CdZnO2 (P3m1); PBEsol; E_form: -1.19 eV atom⁻¹
rhombohedral ScInO3 (R32); MACE-MPA-0+D3(BJ) (machine-learned potential); E_form: -2.76 eV atom⁻¹
orthorhombic LaTe3 (Cmcm); MACE-MPA-0 (machine-learned potential) (remark: doubtful: it includes the strain energy of another functional's geometry); E_form: -1.11 eV atom⁻¹
rhombohedral SnSb2Te4 (R-3m); PBE (remark: doubtful: it includes the strain energy of another functional's geometry); E_form: -0.17 eV atom⁻¹ [measured: formation enthalpy -143.6 kJ/mol, or -0.2126 eV/atom (298 K, EMF measurements)]
rhombohedral LuAlO3 (R3c); PBEsol; E_form: -3.47 eV atom⁻¹
trigonal Sn3GeS4Se4 (P3m1); PBE+D3(BJ); E_form: -0.37 eV atom⁻¹
chalcopyrite CuAlTe2; PET-OMat-S+D3(BJ) (machine-learned potential); E_form: -0.25 eV atom⁻¹
monoclinic Sn4GeSi3 (Pm); PBE; E_form: 0.15 eV atom⁻¹